Relaxed structures from a DFT study of these cases:
- an S vacancy with added F near the interface of amorphous HfO2 on monolayer WS2
- an S vacancy near the interface of amorphous HfO2 on monolayer WS2

They can include metastable forms and reference structures, such as a clean host or a free molecule. Learned potentials proposed many of the starting structures, and made any amorphous part.

A periodic cell (FH8Hf46O96S31W16, charge -1), relaxed in r2SCAN+rVV10:
198
Lattice="12.6808 0 0 0 10.9819 0 0 0 19.6542" pbc="T T T"
S 7.763 1.352 1.402
S 4.525 1.353 1.487
S 10.929 1.357 1.515
S 6.066 4.067 1.533
S 9.324 4.083 1.496
S 12.511 4.093 1.521
S 7.696 6.804 1.499
S 10.91 6.824 1.493
S 1.405 6.86 1.54
S 6.139 9.531 1.464
S 9.332 9.585 1.503
S 12.52 9.595 1.509
S 1.416 1.334 1.558
S 2.994 4.08 1.586
S 4.526 6.848 1.566
S 2.976 9.646 1.556
W 6.17 0.433 2.9
W 9.301 0.448 3.03
W 7.714 3.148 3.021
W 7.714 8.652 3.038
W 10.922 8.661 3.044
W 12.476 0.424 3.095
W 3.015 0.492 3.138
W 4.541 3.088 3.133
W 1.384 3.176 3.121
W 10.905 3.188 3.078
W 2.967 5.937 3.126
W 6.121 5.904 3.096
W 9.299 5.917 3.05
W 12.492 5.929 3.081
W 1.402 8.691 3.104
W 4.57 8.697 3.09
S 7.633 1.333 4.572
S 10.843 1.348 4.637
F 4.096 1.579 4.644
S 6.148 4.027 4.646
S 9.28 4.083 4.609
S 7.72 6.84 4.624
S 10.874 6.834 4.607
S 9.306 9.569 4.564
S 12.48 9.569 4.635
S 6.141 9.684 4.593
S 1.354 1.339 4.664
S 2.982 4.092 4.682
S 12.471 4.112 4.657
S 1.381 6.856 4.672
S 4.571 6.86 4.665
S 3.011 9.625 4.678
H 8.965 10.113 6.674
H 11.278 7.457 6.928
H 8.955 3.415 7.154
O 2.459 2.074 7.274
O 11.872 10.678 7.295
O 12.015 2.59 7.369
H 6.254 5.447 7.422
O 12.122 7.531 7.393
O 9.116 10.772 7.363
Hf 10.678 1.205 7.53
O 1.552 4.775 7.636
O 6.667 6.314 7.571
O 3.608 6.627 7.652
O 5.296 3.893 7.813
O 4.28 9.799 7.845
O 8.89 2.835 7.934
O 1.88 9.788 7.992
Hf 3.073 0.537 8.33
O 5.14 1.106 8.277
Hf 3.556 4.731 8.28
Hf 0.998 2.866 8.37
O 10.988 4.995 8.37
Hf 12.628 9.305 8.431
O 7.532 8.974 8.5
Hf 0.075 5.838 8.585
Hf 6.559 2.607 8.664
Hf 3.23 8.226 8.66
Hf 5.951 10.217 8.858
O 1.274 7.519 9.094
O 7.469 0.687 9.261
O 1.003 1.122 9.323
Hf 7.168 7.039 9.279
O 10.418 0.742 9.44
O 9.086 6.443 9.441
O 10.677 8.859 9.437
Hf 9.067 10.065 9.414
O 2.953 3.213 9.612
O 7.438 4.432 9.581
Hf 9.572 4.41 9.626
O 5.266 8.086 9.6
O 0.575 4.277 9.94
O 3.668 5.574 10.17
O 3.141 0.197 10.337
O 0.42 9.71 10.389
O 5.922 2.555 10.535
O 12.152 6.558 10.467
O 11.095 3.206 10.598
O 3.033 8.304 10.796
O 5.763 10.58 10.794
O 8.41 8.547 10.871
O 8.53 2.67 11.018
Hf 10.18 7.364 10.961
O 6.475 6.241 11.127
Hf 1.143 0.538 11.213
Hf 0.853 7.939 11.203
Hf 10.281 1.579 11.326
Hf 4.59 6.973 11.329
O 8.847 10.939 11.328
Hf 7.075 1.08 11.438
O 10.22 5.349 11.403
Hf 2.902 4.023 11.457
Hf 6.814 4.177 11.574
Hf 12.164 4.691 11.657
Hf 4.011 10.196 11.871
O 1.483 5.472 11.989
O 1.763 2.322 12.115
O 12.014 0.776 12.215
O 11.609 8.275 12.153
O 4.851 4.286 12.293
O 5.22 8.617 12.507
O 2.053 10.261 12.517
Hf 8.233 9.311 12.781
O 9.256 7.408 13.012
O 4.518 0.641 13.067
O 6.833 2.454 13.055
O 8.17 4.697 13.053
O 1.486 7.908 13.065
O 3.736 6.578 13.177
O 7.114 10.897 13.2
O 9.781 1.718 13.311
O 12.284 3.602 13.391
O 9.928 9.85 13.54
O 2.76 4.053 13.701
O 12.17 6.175 13.679
Hf 1.769 6.098 14.02
Hf 11.034 7.961 14.086
Hf 11.154 0.385 14.157
Hf 1.31 2.62 14.164
O 6.003 5.981 14.216
Hf 8.513 3.037 14.305
Hf 8.038 6.305 14.415
Hf 5.019 7.783 14.361
O 7.175 8.337 14.419
Hf 1.587 9.475 14.409
Hf 5.878 0.912 14.469
Hf 4.619 4.498 14.468
O 12.229 9.611 14.572
O 1.699 0.568 14.69
O 3.537 9.114 14.862
O 4.768 2.529 15.149
Hf 11.546 4.802 15.199
O 9.979 6.191 15.158
O 12.424 1.785 15.367
O 0.923 4.588 15.35
O 1.344 7.556 15.41
O 10.167 3.292 15.481
O 7.794 4.55 15.53
O 3.414 5.845 15.507
O 7.504 1.814 15.563
O 5.692 10.305 15.667
O 10.162 0.563 15.829
O 9.908 8.731 15.895
O 2.25 2.623 16.131
O 11.966 6.572 16.442
O 5.229 7.816 16.393
O 7.839 6.949 16.494
O 5.276 4.529 16.613
Hf 7.067 8.911 16.623
Hf 1.267 0.748 16.739
O 1.624 9.697 16.669
Hf 3.88 9.534 16.871
Hf 11.205 2.114 17.061
Hf 4.219 2.491 17.119
Hf 10.148 7.135 17.136
O 11.81 4.112 17.183
O 8.061 10.552 17.166
O 3.33 0.558 17.308
Hf 1.213 4.012 17.321
Hf 0.808 7.755 17.278
O 12.054 0.147 17.422
Hf 7.191 5.092 17.354
Hf 10.238 10.206 17.377
Hf 7.731 1.577 17.539
Hf 3.793 6.018 17.477
O 3.048 7.94 17.825
O 5.783 1.591 17.931
O 1.61 5.952 17.874
O 0.531 2.237 18.032
O 11.574 8.491 17.957
O 3.236 4.03 18.069
O 5.628 9.49 18.147
O 9.734 1.291 18.21
O 7.821 3.459 18.158
O 9.154 5.679 18.247
O 8.91 8.532 18.26
O 5.664 6.094 18.531
H 5.812 10.358 18.537
H 9.522 4.915 18.708
H 5.82 6.798 19.172
H 8.796 8.417 19.211

A periodic cell (FH8Hf46O96S31W16, charge -1), relaxed in r2SCAN+rVV10:
198
Lattice="12.6808 0 0 0 10.9819 0 0 0 19.6542" pbc="T T T"
S 6.067 4.181 1.422
S 4.422 1.395 1.453
S 7.573 1.371 1.535
S 9.234 4.128 1.512
S 12.388 4.124 1.522
S 2.828 4.166 1.466
S 1.281 6.903 1.492
S 4.431 6.932 1.506
S 7.625 6.916 1.475
S 10.802 6.89 1.491
S 2.866 9.692 1.532
S 9.213 9.679 1.535
S 12.392 9.665 1.512
S 1.313 1.368 1.559
S 10.798 1.396 1.58
S 6.03 9.717 1.564
W 4.482 3.244 2.905
W 7.599 3.25 3.036
W 6.038 5.987 3.026
W 9.198 5.981 3.046
W 2.939 0.513 3.127
W 9.175 0.493 3.113
W 12.397 0.471 3.124
W 5.92 0.569 3.119
W 1.309 3.224 3.087
W 10.803 3.243 3.109
W 2.869 5.977 3.052
W 12.392 5.974 3.062
W 1.283 8.713 3.07
W 4.447 8.739 3.083
W 7.621 8.718 3.065
W 10.81 8.721 3.057
S 2.966 4.084 4.591
S 5.988 4.108 4.571
S 9.177 4.162 4.625
S 12.407 4.163 4.648
S 1.301 6.871 4.634
S 4.463 6.884 4.613
S 7.608 6.881 4.613
S 10.781 6.881 4.604
S 2.862 9.62 4.645
S 9.204 9.603 4.609
S 12.393 9.6 4.635
S 6.033 9.657 4.64
F 4.391 0.886 4.685
S 1.325 1.403 4.667
S 10.768 1.4 4.674
S 7.536 1.453 4.663
H 8.99 10.11 6.694
H 11.3 7.437 6.925
H 8.989 3.399 7.162
O 2.501 2.056 7.265
O 11.897 10.666 7.302
O 12.05 2.579 7.37
H 6.288 5.428 7.416
O 12.145 7.512 7.388
O 9.144 10.772 7.381
Hf 10.711 1.198 7.548
O 1.587 4.76 7.634
O 6.697 6.295 7.574
O 3.643 6.611 7.652
O 5.329 3.871 7.81
O 4.309 9.778 7.843
O 8.929 2.817 7.94
O 1.906 9.768 7.988
Hf 3.104 0.515 8.323
O 5.17 1.085 8.282
Hf 3.591 4.716 8.277
Hf 1.038 2.85 8.364
O 11.012 4.979 8.369
Hf 12.653 9.285 8.428
O 7.563 8.96 8.501
Hf 0.103 5.818 8.581
Hf 6.588 2.585 8.667
Hf 3.256 8.209 8.657
Hf 5.979 10.197 8.861
O 1.3 7.5 9.089
O 7.498 0.669 9.271
O 1.037 1.106 9.318
Hf 7.198 7.025 9.28
O 9.113 6.424 9.444
O 10.704 8.84 9.439
Hf 9.097 10.05 9.423
O 10.451 0.723 9.456
O 2.983 3.196 9.608
O 7.469 4.407 9.582
Hf 9.601 4.392 9.629
O 5.296 8.072 9.599
O 0.6 4.257 9.932
O 3.699 5.553 10.168
O 3.169 0.175 10.333
O 0.447 9.692 10.385
O 5.95 2.535 10.538
O 12.181 6.54 10.465
O 11.122 3.187 10.601
O 3.06 8.285 10.792
O 5.792 10.559 10.798
O 8.438 8.529 10.875
O 8.558 2.65 11.029
Hf 10.209 7.346 10.963
O 6.504 6.22 11.124
Hf 1.171 0.519 11.209
Hf 0.881 7.922 11.201
Hf 10.31 1.562 11.337
Hf 4.619 6.956 11.323
O 8.875 10.92 11.338
Hf 7.102 1.061 11.443
O 10.25 5.331 11.405
Hf 2.933 4.003 11.454
Hf 6.845 4.157 11.574
Hf 12.194 4.672 11.655
Hf 4.037 10.175 11.87
O 1.512 5.448 11.985
O 1.792 2.303 12.111
O 12.045 0.757 12.22
O 11.639 8.256 12.155
O 4.88 4.261 12.291
O 5.244 8.595 12.507
O 2.079 10.241 12.514
Hf 8.263 9.291 12.785
O 9.285 7.388 13.015
O 4.545 0.617 13.07
O 6.86 2.434 13.059
O 8.201 4.677 13.053
O 1.517 7.888 13.061
O 3.762 6.552 13.166
O 7.14 10.874 13.205
O 9.811 1.695 13.321
O 12.311 3.581 13.39
O 9.958 9.828 13.547
O 2.788 4.03 13.699
O 12.2 6.153 13.677
Hf 1.798 6.076 14.016
Hf 11.065 7.939 14.089
Hf 11.185 0.362 14.164
Hf 1.336 2.598 14.161
O 6.034 5.956 14.208
Hf 8.542 3.018 14.305
Hf 8.067 6.285 14.415
Hf 5.039 7.751 14.357
O 7.199 8.315 14.419
Hf 1.619 9.454 14.409
Hf 5.905 0.888 14.473
Hf 4.649 4.474 14.462
O 12.26 9.587 14.577
O 1.724 0.547 14.688
O 3.572 9.101 14.863
O 4.797 2.508 15.145
Hf 11.575 4.78 15.197
O 10.008 6.169 15.158
O 0.953 4.567 15.347
O 12.451 1.765 15.369
O 1.38 7.536 15.406
O 10.195 3.271 15.484
O 7.823 4.53 15.53
O 3.451 5.831 15.496
O 7.534 1.789 15.56
O 5.722 10.297 15.696
O 10.191 0.54 15.836
O 9.935 8.709 15.903
O 2.277 2.6 16.127
O 11.999 6.554 16.434
O 5.258 7.795 16.382
O 7.869 6.927 16.498
O 5.308 4.509 16.61
Hf 7.099 8.885 16.622
Hf 1.297 0.727 16.738
O 1.659 9.677 16.668
Hf 3.918 9.517 16.874
Hf 11.232 2.093 17.065
Hf 4.249 2.471 17.114
Hf 10.184 7.113 17.137
O 11.84 4.093 17.182
O 8.092 10.522 17.179
O 3.361 0.538 17.309
Hf 1.243 3.991 17.318
Hf 0.844 7.735 17.276
O 12.085 0.128 17.426
Hf 7.22 5.068 17.354
Hf 10.271 10.184 17.386
Hf 7.756 1.55 17.532
Hf 3.825 5.999 17.47
O 3.079 7.92 17.82
O 5.814 1.588 17.93
O 1.644 5.93 17.867
O 0.561 2.219 18.031
O 11.617 8.469 17.955
O 7.862 3.433 18.149
O 3.27 4.009 18.058
O 9.76 1.267 18.217
O 5.673 9.4 18.17
O 9.181 5.662 18.251
O 8.965 8.51 18.28
O 5.691 6.092 18.52
H 9.549 4.896 18.709
H 5.869 10.217 18.65
H 5.849 6.836 19.114
H 8.841 8.344 19.221

A periodic cell (FH8Hf46O96S31W16, charge -1), relaxed in r2SCAN+rVV10:
198
Lattice="12.6808 0 0 0 10.9819 0 0 0 19.6542" pbc="T T T"
S 7.792 1.316 1.398
S 4.555 1.317 1.488
S 10.96 1.32 1.509
S 6.095 4.034 1.534
S 9.355 4.049 1.49
S 12.545 4.059 1.517
S 1.439 6.824 1.542
S 7.725 6.769 1.5
S 10.942 6.789 1.49
S 6.17 9.495 1.465
S 9.363 9.547 1.503
S 12.552 9.557 1.508
S 1.449 1.298 1.556
S 3.029 4.044 1.588
S 4.557 6.813 1.573
S 3.008 9.609 1.558
W 6.201 0.4 2.899
W 9.332 0.413 3.026
W 7.746 3.113 3.017
W 9.331 5.881 3.047
W 7.745 8.616 3.04
W 10.954 8.625 3.044
W 12.507 0.389 3.092
W 3.045 0.456 3.139
W 4.574 3.049 3.135
W 1.416 3.139 3.119
W 10.936 3.152 3.07
W 2.998 5.901 3.129
W 6.153 5.869 3.1
W 12.524 5.893 3.079
W 1.433 8.655 3.106
W 4.601 8.662 3.095
S 7.666 1.3 4.569
S 10.874 1.315 4.629
F 4.125 1.539 4.649
S 6.183 3.989 4.647
S 9.313 4.047 4.603
S 7.754 6.804 4.625
S 10.905 6.797 4.604
S 9.339 9.536 4.565
S 12.51 9.536 4.635
S 6.173 9.65 4.595
S 1.382 1.303 4.662
S 3.013 4.054 4.684
S 12.501 4.075 4.652
S 1.41 6.819 4.674
S 4.603 6.823 4.67
S 3.04 9.589 4.68
H 8.963 10.114 6.67
H 11.265 7.469 6.925
H 8.944 3.422 7.147
O 2.452 2.091 7.272
O 11.861 10.685 7.285
O 12.001 2.598 7.365
H 6.242 5.459 7.415
O 12.11 7.543 7.386
O 9.105 10.778 7.355
Hf 10.667 1.211 7.522
O 1.541 4.786 7.63
O 6.659 6.325 7.562
O 3.598 6.635 7.652
O 5.285 3.904 7.81
O 4.271 9.812 7.839
O 8.878 2.843 7.927
O 1.87 9.802 7.985
Hf 3.064 0.551 8.325
O 5.131 1.117 8.271
Hf 3.545 4.739 8.279
Hf 0.984 2.878 8.366
O 10.976 5.008 8.36
Hf 12.618 9.316 8.423
O 7.523 8.982 8.497
Hf 0.064 5.85 8.579
Hf 6.551 2.617 8.658
Hf 3.219 8.239 8.651
Hf 5.943 10.226 8.852
O 1.263 7.532 9.086
O 7.46 0.696 9.255
O 0.991 1.133 9.317
Hf 7.159 7.045 9.274
O 10.408 0.751 9.433
O 9.077 6.455 9.435
O 10.668 8.869 9.432
Hf 9.058 10.073 9.409
O 2.939 3.223 9.612
O 7.43 4.445 9.575
Hf 9.564 4.421 9.619
O 5.257 8.097 9.592
O 0.556 4.289 9.928
O 3.664 5.579 10.17
O 3.131 0.211 10.332
O 0.41 9.724 10.382
O 5.913 2.565 10.529
O 12.145 6.569 10.463
O 11.084 3.215 10.592
O 3.023 8.317 10.786
O 5.753 10.589 10.787
O 8.402 8.557 10.868
O 8.52 2.679 11.011
Hf 10.172 7.374 10.957
O 6.464 6.25 11.123
Hf 1.133 0.55 11.207
Hf 0.843 7.954 11.196
Hf 10.271 1.588 11.32
Hf 4.581 6.99 11.319
O 8.837 10.948 11.323
Hf 7.065 1.089 11.432
O 10.211 5.359 11.396
Hf 2.902 4.03 11.458
Hf 6.808 4.186 11.569
Hf 12.156 4.7 11.651
Hf 4.001 10.21 11.866
O 1.476 5.471 11.984
O 1.755 2.332 12.112
O 11.601 8.287 12.148
O 12.004 0.787 12.208
O 4.847 4.284 12.295
O 5.207 8.629 12.504
O 2.043 10.27 12.51
Hf 8.225 9.32 12.777
O 6.828 2.462 13.05
O 8.163 4.706 13.047
O 9.248 7.418 13.008
O 4.51 0.655 13.06
O 1.48 7.916 13.056
O 3.728 6.583 13.165
O 7.103 10.904 13.193
O 9.773 1.728 13.305
O 12.274 3.611 13.386
O 9.92 9.86 13.535
O 2.754 4.06 13.7
O 12.161 6.183 13.671
Hf 1.762 6.106 14.012
Hf 11.026 7.97 14.081
Hf 11.145 0.395 14.15
Hf 1.301 2.629 14.159
O 5.995 5.989 14.21
Hf 8.506 3.046 14.299
Hf 8.029 6.315 14.409
Hf 5.007 7.788 14.356
O 7.164 8.345 14.414
Hf 1.578 9.483 14.402
Hf 5.871 0.92 14.465
Hf 4.614 4.505 14.465
O 12.221 9.62 14.566
O 1.691 0.577 14.684
O 3.529 9.124 14.856
O 4.76 2.536 15.147
Hf 11.538 4.811 15.192
O 9.97 6.198 15.152
O 0.916 4.598 15.344
O 12.416 1.794 15.362
O 1.337 7.566 15.402
O 10.159 3.3 15.476
O 7.784 4.558 15.524
O 3.411 5.861 15.498
O 7.496 1.822 15.557
O 5.682 10.317 15.664
O 10.154 0.572 15.822
O 9.901 8.739 15.888
O 2.241 2.632 16.127
O 11.957 6.584 16.431
O 5.22 7.826 16.388
O 7.83 6.957 16.488
O 5.267 4.538 16.607
Hf 7.056 8.92 16.619
Hf 1.258 0.757 16.733
O 1.616 9.706 16.663
Hf 3.871 9.544 16.866
Hf 11.196 2.123 17.055
Hf 4.21 2.499 17.115
Hf 10.139 7.143 17.129
O 11.802 4.122 17.177
O 8.053 10.56 17.158
O 3.321 0.567 17.304
Hf 1.204 4.021 17.316
Hf 7.184 5.1 17.349
Hf 0.799 7.765 17.27
O 12.045 0.155 17.415
Hf 10.229 10.215 17.37
Hf 7.723 1.585 17.533
Hf 3.785 6.028 17.47
O 3.039 7.95 17.82
O 5.776 1.602 17.928
O 1.601 5.962 17.865
O 0.521 2.246 18.026
O 11.565 8.499 17.952
O 3.227 4.041 18.062
O 5.618 9.502 18.143
O 9.726 1.299 18.205
O 7.817 3.467 18.151
O 9.147 5.687 18.242
O 8.9 8.541 18.253
O 5.657 6.101 18.524
H 5.8 10.373 18.529
H 9.516 4.924 18.702
H 5.811 6.798 19.173
H 8.793 8.426 19.204

A periodic cell (FH8Hf46O96S31W16, net moment 1 μB), relaxed in r2SCAN+rVV10:
198
Lattice="12.6808 0 0 0 10.9819 0 0 0 19.6542" pbc="T T T"
S 7.746 1.334 1.425
S 1.381 1.313 1.53
S 4.531 1.326 1.543
S 10.909 1.33 1.519
S 6.065 4.067 1.517
S 9.299 4.057 1.506
S 12.486 4.069 1.519
S 1.386 6.831 1.536
S 7.69 6.791 1.5
S 10.891 6.801 1.493
S 6.128 9.506 1.473
S 2.952 9.607 1.539
S 9.312 9.566 1.514
S 12.495 9.568 1.507
S 2.962 4.079 1.556
S 4.509 6.833 1.565
W 6.193 0.371 2.947
W 9.29 0.425 3.048
W 7.683 3.14 3.042
W 2.947 0.443 3.108
W 12.47 0.403 3.093
W 1.375 3.15 3.108
W 4.513 3.146 3.103
W 10.888 3.16 3.08
W 2.949 5.908 3.123
W 6.114 5.892 3.091
W 9.286 5.895 3.054
W 12.474 5.904 3.08
W 7.7 8.627 3.055
W 10.904 8.635 3.051
W 1.385 8.661 3.098
W 4.543 8.679 3.099
F 4.245 1.495 4.445
S 7.648 1.317 4.596
S 10.847 1.324 4.637
S 6.118 4.036 4.643
S 9.269 4.064 4.617
S 7.71 6.814 4.632
S 10.862 6.808 4.612
S 9.298 9.544 4.579
S 12.466 9.546 4.634
S 6.13 9.622 4.622
S 1.35 1.318 4.665
S 2.96 4.069 4.684
S 12.462 4.085 4.651
S 1.363 6.829 4.67
S 4.552 6.837 4.665
S 2.975 9.602 4.672
H 8.995 10.111 6.692
H 11.208 7.451 7.028
O 2.462 2.056 7.237
H 8.989 3.422 7.165
O 12.032 2.587 7.341
O 11.872 10.671 7.278
H 6.265 5.446 7.439
O 12.1 7.528 7.389
O 9.12 10.795 7.36
Hf 10.694 1.206 7.558
O 1.567 4.779 7.618
O 6.678 6.319 7.559
O 3.613 6.639 7.633
O 5.303 3.899 7.796
O 4.285 9.806 7.831
O 8.912 2.828 7.931
O 1.883 9.791 7.977
Hf 3.076 0.538 8.328
O 5.145 1.111 8.265
Hf 3.569 4.747 8.28
Hf 1.013 2.869 8.351
O 10.991 4.996 8.357
Hf 12.63 9.303 8.426
O 7.538 8.984 8.49
Hf 0.081 5.836 8.581
Hf 6.564 2.61 8.667
Hf 3.234 8.233 8.653
Hf 5.955 10.222 8.858
O 1.276 7.525 9.075
O 7.474 0.694 9.259
O 1.011 1.128 9.31
Hf 7.176 7.049 9.274
O 9.091 6.447 9.434
O 10.678 8.86 9.427
Hf 9.071 10.069 9.42
O 10.441 0.733 9.455
O 2.959 3.214 9.59
O 7.444 4.431 9.57
Hf 9.579 4.415 9.625
O 5.271 8.095 9.591
O 0.578 4.276 9.922
O 3.675 5.577 10.162
O 3.143 0.199 10.332
O 0.423 9.714 10.378
O 5.922 2.561 10.532
O 12.159 6.56 10.459
O 11.1 3.207 10.591
O 3.035 8.305 10.787
O 5.766 10.587 10.791
O 8.414 8.553 10.865
O 8.533 2.675 11.019
Hf 10.185 7.367 10.958
O 6.48 6.246 11.115
Hf 1.143 0.541 11.205
Hf 0.859 7.943 11.196
Hf 10.285 1.586 11.335
Hf 4.595 6.98 11.324
O 8.851 10.945 11.328
Hf 7.078 1.087 11.438
Hf 2.908 4.019 11.447
O 10.227 5.352 11.397
Hf 6.82 4.184 11.569
Hf 12.172 4.691 11.65
Hf 4.014 10.202 11.87
O 1.492 5.468 11.976
O 1.766 2.326 12.103
O 11.614 8.28 12.146
O 12.02 0.781 12.218
O 4.855 4.293 12.285
O 5.223 8.621 12.501
O 2.054 10.266 12.509
Hf 8.239 9.317 12.777
O 8.173 4.704 13.049
O 9.26 7.414 13.006
O 4.52 0.65 13.061
O 6.835 2.462 13.052
O 1.49 7.911 13.056
O 3.741 6.582 13.171
O 7.117 10.902 13.197
O 9.786 1.722 13.316
O 12.287 3.602 13.384
O 9.934 9.854 13.54
O 2.766 4.053 13.69
O 12.175 6.175 13.666
Hf 1.775 6.099 14.008
Hf 11.041 7.964 14.079
Hf 11.16 0.386 14.158
Hf 1.315 2.622 14.156
O 6.007 5.985 14.214
Hf 8.518 3.046 14.3
Hf 8.042 6.312 14.41
Hf 5.021 7.786 14.355
O 7.178 8.345 14.415
Hf 1.592 9.478 14.401
Hf 5.881 0.919 14.462
Hf 4.624 4.5 14.458
O 12.235 9.611 14.576
O 1.703 0.572 14.686
O 3.546 9.126 14.855
O 4.776 2.537 15.149
Hf 11.551 4.806 15.187
O 9.982 6.196 15.151
O 0.928 4.59 15.339
O 12.43 1.79 15.368
O 1.363 7.559 15.401
O 10.171 3.298 15.48
O 7.8 4.557 15.531
O 3.419 5.842 15.5
O 7.507 1.822 15.556
O 5.699 10.32 15.672
O 10.166 0.57 15.832
O 9.905 8.74 15.896
O 2.258 2.628 16.127
O 11.972 6.588 16.418
O 5.235 7.825 16.389
O 7.841 6.958 16.494
O 5.279 4.534 16.622
Hf 7.074 8.924 16.608
Hf 1.272 0.753 16.735
O 1.631 9.702 16.664
Hf 3.885 9.54 16.864
Hf 11.209 2.123 17.057
Hf 4.225 2.497 17.115
Hf 10.153 7.139 17.125
O 11.816 4.123 17.179
O 8.065 10.56 17.183
O 3.334 0.564 17.315
Hf 1.218 4.018 17.309
Hf 7.189 5.102 17.348
Hf 0.813 7.76 17.264
O 12.057 0.155 17.43
Hf 10.243 10.211 17.373
Hf 7.736 1.591 17.526
Hf 3.797 6.022 17.467
O 3.058 7.946 17.828
O 5.788 1.597 17.942
O 1.614 5.957 17.87
O 0.539 2.248 18.033
O 11.583 8.491 17.957
O 3.24 4.033 18.075
O 9.735 1.313 18.215
O 7.81 3.471 18.172
O 9.162 5.686 18.25
O 5.636 9.497 18.15
O 8.924 8.534 18.265
O 5.666 6.128 18.537
H 5.822 10.384 18.498
H 9.536 4.895 18.656
H 5.83 6.933 19.042
H 8.812 8.388 19.21

A periodic cell (FH8Hf46O96S31W16, net moment 1 μB), relaxed in r2SCAN+rVV10:
198
Lattice="12.6808 0 0 0 10.9819 0 0 0 19.6542" pbc="T T T"
S 1.356 1.391 1.462
S 7.716 1.371 1.51
S 10.907 1.385 1.521
S 6.127 4.135 1.529
S 9.333 4.115 1.515
S 12.523 4.114 1.523
S 1.425 6.842 1.525
S 7.723 6.886 1.519
S 10.922 6.851 1.492
S 2.989 9.572 1.462
S 9.326 9.635 1.526
S 12.512 9.61 1.485
S 4.552 1.384 1.557
S 3.026 4.121 1.569
S 4.557 6.889 1.574
S 6.159 9.664 1.557
W 2.907 0.424 2.969
W 10.932 8.689 3.045
W 6.153 0.502 3.106
W 9.318 0.479 3.079
W 12.496 0.456 3.064
W 1.424 3.187 3.099
W 4.599 3.202 3.117
W 7.733 3.214 3.071
W 10.922 3.213 3.087
W 2.995 5.946 3.13
W 12.511 5.947 3.079
W 6.159 5.968 3.103
W 9.322 5.96 3.061
W 1.415 8.686 3.06
W 4.569 8.736 3.105
W 7.73 8.715 3.092
F 4.877 1.556 4.461
S 1.433 1.341 4.618
S 10.906 1.374 4.642
S 9.325 4.135 4.635
S 12.513 4.124 4.647
S 7.755 6.884 4.647
S 10.905 6.864 4.611
S 9.35 9.599 4.601
S 12.512 9.594 4.606
S 2.985 9.671 4.63
S 7.742 1.401 4.654
S 3.014 4.085 4.691
S 6.176 4.135 4.66
S 1.403 6.876 4.662
S 4.584 6.895 4.674
S 6.145 9.661 4.678
H 9.01 10.102 6.709
H 11.202 7.438 7.032
O 2.457 2.041 7.241
H 8.99 3.414 7.177
O 11.854 10.654 7.281
O 12.024 2.581 7.353
H 6.26 5.432 7.443
O 12.092 7.514 7.397
O 9.104 10.796 7.371
Hf 10.69 1.198 7.571
O 1.559 4.766 7.624
O 6.676 6.305 7.559
O 3.609 6.625 7.633
O 5.296 3.884 7.797
O 4.276 9.789 7.836
O 8.91 2.815 7.94
O 1.873 9.775 7.981
Hf 3.066 0.52 8.331
O 5.136 1.095 8.271
Hf 3.562 4.734 8.279
Hf 1.011 2.855 8.356
O 10.979 4.986 8.365
Hf 12.62 9.289 8.429
O 7.53 8.972 8.495
Hf 0.072 5.821 8.587
Hf 6.553 2.595 8.672
Hf 3.225 8.216 8.656
Hf 5.945 10.208 8.864
O 1.268 7.508 9.081
O 7.464 0.682 9.268
O 1.001 1.112 9.312
Hf 7.165 7.037 9.277
O 9.079 6.434 9.441
O 10.665 8.848 9.432
Hf 9.061 10.059 9.428
O 10.436 0.72 9.466
O 2.95 3.201 9.592
O 7.434 4.414 9.575
Hf 9.568 4.402 9.632
O 5.261 8.081 9.595
O 0.569 4.262 9.929
O 3.662 5.566 10.162
O 3.132 0.184 10.336
O 0.411 9.699 10.383
O 5.91 2.546 10.537
O 12.148 6.547 10.463
O 11.088 3.195 10.599
O 3.026 8.291 10.792
O 5.755 10.572 10.798
O 8.402 8.541 10.871
O 8.521 2.662 11.03
Hf 10.174 7.355 10.963
O 6.469 6.231 11.117
Hf 1.131 0.527 11.209
Hf 0.848 7.929 11.2
Hf 10.274 1.574 11.345
Hf 4.584 6.963 11.328
O 8.839 10.933 11.337
Hf 7.065 1.073 11.446
Hf 2.892 4.007 11.447
O 10.215 5.34 11.404
Hf 6.807 4.17 11.572
Hf 12.16 4.679 11.656
Hf 4.001 10.184 11.872
O 1.479 5.458 11.98
O 1.753 2.313 12.106
O 12.009 0.766 12.226
O 11.602 8.266 12.153
O 4.84 4.282 12.285
O 5.211 8.604 12.506
O 2.041 10.252 12.514
Hf 8.226 9.303 12.785
O 9.246 7.399 13.013
O 4.506 0.629 13.07
O 6.819 2.449 13.058
O 8.16 4.69 13.054
O 1.478 7.897 13.061
O 3.727 6.567 13.174
O 7.104 10.887 13.206
O 9.774 1.706 13.325
O 12.273 3.588 13.388
O 9.922 9.837 13.548
O 2.752 4.038 13.693
O 12.161 6.16 13.668
Hf 1.762 6.085 14.013
Hf 11.029 7.948 14.086
Hf 11.148 0.37 14.168
Hf 1.3 2.606 14.16
O 5.994 5.968 14.217
Hf 8.504 3.032 14.303
Hf 8.028 6.297 14.415
Hf 5.006 7.769 14.36
O 7.163 8.33 14.422
Hf 1.582 9.464 14.407
Hf 5.866 0.901 14.47
Hf 4.61 4.483 14.459
O 12.223 9.594 14.585
O 1.688 0.557 14.691
O 3.536 9.114 14.864
O 4.761 2.521 15.15
Hf 11.536 4.792 15.19
O 9.967 6.18 15.156
O 0.914 4.575 15.342
O 12.415 1.775 15.372
O 1.355 7.545 15.404
O 10.156 3.284 15.485
O 7.785 4.541 15.535
O 3.408 5.826 15.503
O 7.495 1.804 15.558
O 5.686 10.31 15.695
O 10.151 0.553 15.841
O 9.884 8.726 15.907
O 2.243 2.612 16.13
O 11.959 6.579 16.414
O 5.224 7.809 16.391
O 7.827 6.941 16.5
O 5.265 4.515 16.627
Hf 7.064 8.905 16.616
Hf 1.258 0.738 16.74
O 1.621 9.687 16.671
Hf 3.876 9.526 16.875
Hf 11.194 2.109 17.062
Hf 4.211 2.483 17.117
Hf 10.14 7.124 17.13
O 11.8 4.112 17.182
O 8.051 10.541 17.199
O 3.32 0.55 17.324
Hf 1.202 4.004 17.312
Hf 0.802 7.747 17.267
O 12.044 0.14 17.435
Hf 7.175 5.084 17.353
Hf 10.231 10.196 17.386
Hf 7.722 1.574 17.525
Hf 3.782 6.004 17.469
O 3.046 7.928 17.829
O 5.777 1.59 17.942
O 1.598 5.943 17.872
O 0.52 2.235 18.032
O 11.572 8.475 17.96
O 3.224 4.017 18.078
O 9.72 1.296 18.224
O 7.804 3.454 18.175
O 5.631 9.445 18.175
O 9.145 5.676 18.259
O 8.917 8.517 18.282
O 5.651 6.111 18.542
H 5.827 10.315 18.557
H 9.522 4.884 18.662
H 5.81 6.928 19.03
H 8.794 8.327 19.217
